Simulation summary

## cubic spinel zinc indium sulfide, point defect Zn(In)[0], supercell of 28 atoms
PBE results
total magnetic moment per cell: 0.962 μB
maximum site-projected spin moment: 0.076 μB

## Be8SbTe7 [Fmm2], close pair
SCAN results
total magnetic moment per cell: 0.000 μB
maximum site-projected spin moment: 0.000 μB

## beta-Si3N4 [P63/m], neutral Si vacancy, 28-atom cell
HSE03 results
remark: doubtful
total magnetic moment per cell: 2.001 μB

## rutile magnesium fluoride [P4_2/mnm, #136], point defect H(i)[0], supercell of 24 atoms
LDA results
total magnetic moment per cell: 1 μB
maximum site-projected spin moment: 0.227 μB

## SnSiO4 [C222_1, #20], point defect In(Si), 1 out of 4
PBE results
total magnetic moment per cell: 1 μB
maximum site-projected spin moment: 0.183 μB

## dolomite CaMgC2O6 [R-3, #148], point defect Ga(C), 1 out of 8
mBJ results
total magnetic moment per cell: 1 μB
maximum site-projected spin moment: 0.301 μB

## MgPb3I8 [P2/m, #10], point defect H(i)[0], supercell of 24 atoms
PBE+rVV10L results
total magnetic moment per cell: 1 μB
maximum site-projected spin moment: 0.238 μB

## rhombohedral iron(III) fluoride [R-3c, #167], point defect O(F), 1 out of 24
PBEsol results
remark: not the ground state; doubtful: the moment doesn't fit the electron count, so bands are partly filled on this k-mesh
total magnetic moment per cell: 32.89 μB
maximum site-projected spin moment: 4.176 μB